When gaseous MoO(C2H5)Cl3 is calculated with ωB97X-D3(BJ), the permanent dipole moment is 2.00 D. When gaseous SiCl2(CH2CH2CH3) is calculated with ωB97X-D3(BJ), the permanent dipole moment is 2.41 D. When gaseous RuH2Cl (name: chlorodihydridoruthenium) is calculated with ωB97M-V without VV10//ωB97X-D3(BJ) (remark: a species has a lower, rearranged form), the total dipole moment is 3.66 D. We ran ωB97M-V without VV10//ωB97X-D3(BJ) on gaseous LuF3 (name: lutetium trifluoride) and found that its total dipole moment is 0.32 D. We ran ωB97X-D3(BJ) on gaseous Sc(SiCl3)Cl2 and found that its permanent dipole moment is 1.31 D. We ran ωB97M-V without VV10//ωB97X-D3(BJ) on gaseous ZnMe(SiH3) (name: methyl(silyl)zinc) and found that its total dipole moment is 0.89 D. When a free pair of neutral manganese and iron atoms (for the lowest state found, signed by the polarity of the iron end) is calculated with scalar-relativistic r²SCAN, the dipole moment with the atoms 0.5 Å apart is -0.54 D, the dipole moment with the atoms 0.6 Å apart is -0.21 D, the dipole moment with the atoms 0.7 Å apart is -0.74 D, the dipole moment with the atoms 0.8 Å apart is -0.56 D, the dipole moment with the atoms 0.9 Å apart is -0.73 D and the dipole moment with the atoms 1 Å apart is -0.69 D. When gaseous VOCl2 is calculated with ωB97X-D3(BJ), the permanent dipole moment is 0.05 D. We ran scalar-relativistic r²SCAN on a free pair of neutral sodium and krypton atoms (for the lowest state found, signed by the polarity of the krypton end) and found that its dipole moment with the atoms 1.8 Å apart is 2.88 D, its dipole moment with the atoms 2 Å apart is 3.03 D, its dipole moment with the atoms 2.2 Å apart is 3.03 D, its dipole moment with the atoms 2.4 Å apart is 2.88 D, its dipole moment with the atoms 2.6 Å apart is 2.61 D and its dipole moment with the atoms 2.8 Å apart is 2.27 D. We ran rev-vdW-DF2 on gaseous Fe(C7H7O)2 (C7H7O has SMILES CC([O-])=C1C=CC=C1) (from the crystal with space group P21/c, 4 formula units per primitive cell) and found that its total dipole moment is 5.45 D, its lowest harmonic vibrational wavenumber is 36 1/cm and its ⟨Fe–C⟩ is 2.036 angstrom. When gaseous Ge(NMe2)(OiPr)3 is calculated with PBE0-D3(BJ), the permanent dipole moment is 0.63 D, the HOMO energy, E_HOMO is -6.43 eV, the calculated frontier orbital energy gap is 6.20 eV, the E_ZPVE is 992.9 kJ mol⁻¹, the molar entropy under standard conditions of pressure, 298 K is 656 J/(mol K) and the strongest infrared absorption peak, harmonic wavenumber is 1009 1/cm. We ran PBE0-D3(BJ) on gaseous PCl2(NiPr2) and found that its permanent dipole moment is 3.71 D, its HOMO energy, E_HOMO is -7.17 eV, its calculated frontier orbital energy gap is 6.42 eV, its E_ZPVE is 524.0 kJ mol⁻¹, its molar entropy under standard conditions of pressure, 298 K is 475 J/(mol K) and its strongest infrared absorption peak, harmonic wavenumber is 536 1/cm. We ran ωB97M-V without VV10//ωB97X-D3(BJ) on gaseous InF3(thf) (name: trifluoro(tetrahydrofuran)indium) and found that its total dipole moment is 6.89 D. We ran scalar-relativistic r²SCAN on a free pair of neutral strontium and niobium atoms (for the lowest state found, signed by the polarity of the niobium end) and found that its dipole moment with the atoms 1.3 Å apart is -0.06 D, its dipole moment with the atoms 1.4 Å apart is -0.35 D, its dipole moment with the atoms 1.5 Å apart is -0.62 D, its dipole moment with the atoms 1.6 Å apart is -1.08 D, its dipole moment with the atoms 1.8 Å apart is -2.01 D and its dipole moment with the atoms 2 Å apart is -3.59 D. When gaseous Ta(SiBrF2)Br4 is calculated with ωB97X-D3(BJ), the permanent dipole moment is 0.97 D. When gaseous Mo(MeCp)(NO) (name: (methylcyclopentadienyl)(nitrosyl)molybdenum) is calculated with ωB97M-V without VV10//ωB97X-D3(BJ) (remark: a ground state's spin is unsure), the total dipole moment is 4.23 D. When a free pair of neutral arsenic and osmium atoms (for the lowest state found, signed by the polarity of the osmium end) is calculated with scalar-relativistic r²SCAN, the dipole moment with the atoms 0.8 Å apart is -2.49 D, the dipole moment with the atoms 0.9 Å apart is -1.94 D, the dipole moment with the atoms 1 Å apart is -1.29 D, the dipole moment with the atoms 1.1 Å apart is -2.60 D, the dipole moment with the atoms 1.2 Å apart is -1.93 D and the dipole moment with the atoms 1.3 Å apart is -1.33 D. When gaseous Sn3(Me)6S3 (from the crystal with space group P21/c, 8 formula units per primitive cell) is calculated with rev-vdW-DF2, the total dipole moment is 1.54 D, the ⟨Sn–S⟩ is 2.438 angstrom and the ⟨Sn–C⟩ is 2.159 angstrom. We ran ωB97M-V without VV10//ωB97X-D3(BJ) on gaseous RuClBr (name: bromochlororuthenium) and found that its total dipole moment is 0.11 D. When gaseous AlH(NMe2)2 (name: bis(dimethylamido)hydridoaluminium) is calculated with ωB97M-V without VV10//ωB97X-D3(BJ), the total dipole moment is 0.85 D. We ran scalar-relativistic r²SCAN on a free pair of neutral lithium and germanium atoms (for the lowest state found, signed by the polarity of the germanium end) and found that its dipole moment with the atoms 1.3 Å apart is -1.83 D, its dipole moment with the atoms 1.4 Å apart is -1.97 D, its dipole moment with the atoms 1.5 Å apart is -3.42 D, its dipole moment with the atoms 1.6 Å apart is -3.77 D, its dipole moment with the atoms 1.8 Å apart is -4.31 D and its dipole moment with the atoms 2 Å apart is -4.82 D. We ran scalar-relativistic r²SCAN on a free pair of neutral hydrogen and arsenic atoms (for the lowest state found, signed by the polarity of the arsenic end) and found that its dipole moment with the atoms 0.25 Å apart is -0.45 D, its dipole moment with the atoms 0.3 Å apart is -0.52 D, its dipole moment with the atoms 0.35 Å apart is -0.61 D, its dipole moment with the atoms 0.4 Å apart is -0.72 D, its dipole moment with the atoms 0.45 Å apart is -0.84 D and its dipole moment with the atoms 0.5 Å apart is -0.97 D. When a free pair of neutral argon and krypton atoms (for the lowest state found, signed by the polarity of the krypton end) is calculated with scalar-relativistic r²SCAN, the dipole moment with the atoms 1.8 Å apart is -0.90 D, the dipole moment with the atoms 2 Å apart is -0.61 D, the dipole moment with the atoms 2.2 Å apart is -0.40 D, the dipole moment with the atoms 2.4 Å apart is -0.26 D, the dipole moment with the atoms 2.6 Å apart is -0.17 D and the dipole moment with the atoms 2.8 Å apart is -0.11 D. We ran PBE0-D3(BJ) on gaseous V(OtBu)4 and found that its permanent dipole moment is 0.00 D, its HOMO energy, E_HOMO is -5.89 eV, its calculated frontier orbital energy gap is 4.42 eV, its E_ZPVE is 1322.0 kJ mol⁻¹, its molar entropy under standard conditions of pressure, 298 K is 756 J/(mol K) and its strongest infrared absorption peak, harmonic wavenumber is 987 1/cm.